Within r2SCAN meta-GGA, the (11-20) surface of Ag3BiMg2O6 [R-3c] is found to have an E_vac − EF of 5.4 eV.

cubic Ni4TiGeO8 [F-43m] was studied in r2SCAN+U, from the elastic constants, where its polycrystalline longitudinal sound velocity equals 7.41 km s⁻¹, its shear-wave speed in the polycrystal equals 3.79 km s⁻¹ and its Debye temperature θD calculated from elastic constants equals 582 K.

tetragonal Ti3Ni4Al2 [I4/mmm] was studied in r2SCAN meta-GGA, where its shear elastic modulus equals 55 GPa and its modulus of elasticity in tension equals 149 GPa.

Within a calculation of effective masses (r2SCAN on HSE06's structure, without spin-orbit coupling), c-BAs is found to have a splitting between the top two valence bands at the VBM of 0.00 eV.

Within r2SCAN meta-GGA, cubic Rb2TcBr6 [Fm-3m] is found to have an attenuation length at a wavelength of 30.4 nm from time-dependent DFT of 47.9 nm, an attenuation length at a wavelength of 58.4 nm from time-dependent DFT of 10.4 nm, a R(30.4 nm) from TDDFT of 0.42 %, a R(58.4 nm) from TDDFT of 8.6 % and a ratio of the absorption depth at 30.4 nm to that at 58.4 nm of 4.6.

Within r2SCAN meta-GGA, Y6As5S [C2/m] is found to have a K0 of 84 GPa.

Within r2SCAN meta-GGA, BiNbO4 [Pnna] is found to have a κ_lat along the a axis at 300 K from the phonon Boltzmann equation in r2SCAN of 3.09 W/m·K, a κph(300 K) parallel to b from the Peierls–Boltzmann equation at the r²SCAN level of 2.52 W/m·K, a κL along c at 300 K (r2SCAN-BTE) of 2.11 W/m·K, a phonon MFP at 50% of cumulative κL at 300 K from the Boltzmann transport equation with r2SCAN of 6.0 nm, a Tr(κL)/3 of the isotopically pure material at 300 K (BTE, r2SCAN functional) of 2.58 W/m·K and a four-phonon scattering rate of heat-carrying phonons normalized to their total rate at 300 K (Boltzmann equation, r2SCAN functional) of 14.9 %.

a (011)-oriented triclinic Ge7Si25 surface [P1] was studied in r2SCAN meta-GGA (remark: may be polar), where its surface energy γ equals 1.5 J m⁻².

orthorhombic Rb3SbSe4 [Pnma] was studied in r2SCAN meta-GGA, where its clamped-ion permittivity ε∞ computed with the r2SCAN functional equals 4.22.

Within Ziman's formula (on r2SCAN's electron-phonon coupling, with PBEsol's spin-orbit correction), hexagonal Zr2CSb [P63/mmc] is found to have a phonon-limited TCR at 300 K (r2SCAN, including any SOC correction) of 0.382 % per K.

Within DD-RSH-CAM, orthorhombic CaB2C6 [Fmm2] is found to have a calculated band gap of 1.1 eV.

orthorhombic Ba2AuIn5 [Cmcm] was studied in r2SCAN meta-GGA, where its E_form equals -0.6 eV/atom.